{"compound": "B1 zirconium monocarbide", "method": "LDA+SOC", "theoretical band gap [eV]": 0.00}